First-principles data

| Crystal | Space group | Method | Remark | Formation enthalpy [eV atom⁻¹] | experiment |
|---|---|---|---|---|---|
| BaIrGa2 | P6_3/mmc | LAK | doubtful: it includes the strain energy of another functional's geometry | -0.60 | - |
| CaPt6B2 | P6/mmm | PBEsol+SOC | - | -0.51 | - |
| Sc2CrCo9 | P4/mmm | PET-OMat-S (machine-learned potential) | - | -0.04 | - |
| Fe3CoSi4 | R3 | OFR2 | doubtful: it includes the strain energy of another functional's geometry | -0.48 | - |
| GeSSe | Pm | r2SCAN+rVV10 | - | -0.25 | - |
| Cd2SnO4 | Pbam | r²SCAN | - | -1.57 | - |
| Pb2FeMoO6 | Fm-3m | WC | doubtful: it includes the strain energy of another functional's geometry | -1.51 | - |
| CaAlCuS3 | Cmcm | GGA-PBEsol | - | -1.17 | - |
| AuAg | R-3m | RPA@r2SCAN | doubtful: it includes the strain energy of another functional's geometry | -0.04 | Ag0.5Au0.5 (alloy, Fm-3m): formation enthalpy = -0.95 kcal/mol (solid solution) |
| GaSCl | P2_1/m | r2SCAN+D3(BJ) | - | -1.08 | - |
| ordered TiSi0.5Ge0.5 | Pmmm | PET-OMAD-S (machine-learned potential) | - | -0.57 | - |
| K2SnSeTe | P2_1/m | BLYP | doubtful: it includes the strain energy of another functional's geometry | -0.97 | - |
| ordered SnSe0.2Te0.8 | R-3m | r²SCAN | doubtful: it includes the strain energy of another functional's geometry | -0.28 | - |
| ordered Hg0.2Cd0.8S | I-4 | LDA | doubtful: it includes the strain energy of another functional's geometry | -0.59 | - |
| PtRhNi | P3m1 | GGA-PBEsol | - | 0.07 | - |
| NaAg2AlCl6 | Fm-3m | PBEsol+D3(BJ) | doubtful: it includes the strain energy of another functional's geometry | -1.00 | - |
| Hg3PbS2Se2 | Cmm2 | TM | doubtful: it includes the strain energy of another functional's geometry | -0.16 | - |
| Rb2MoBr5I | I4mm | mBEEF | doubtful: it includes the strain energy of another functional's geometry | -1.31 | - |
| Hf3PAs | Cmcm | SevenNet-l3i5 (machine-learned potential) | doubtful: it relaxed to a cell whose proportions differ from the given one's by over 8% | -0.93 | - |
| Sr3C | Cmme | GGA-PBEsol | - | 0.54 | - |
| NbRe3S4Se4 | P-6m2 | PET-MAD-S 1.6 (machine-learned potential) | doubtful: it includes the strain energy of another functional's geometry | -0.44 | - |
| IrCuS4 | P2/m | r²SCAN | - | -0.36 | - |
| PdAgBr6 | C2/m | rev-vdW-DF2 | - | -0.44 | - |
| ZrHf2Al4 | I4/mmm | SG4 | - | -0.37 | - |